r2SCAN-D4//ωB97X-D3(BJ) predicts that gaseous NO2 (name: nitrogen dioxide) (remark: not checked against measurements) has a vertical ionization energy of 11.36 eV, an adiabatic ionization energy of 9.65 eV, a vertical electron affinity of 1.01 eV and an anion vertical detachment energy of 2.50 eV.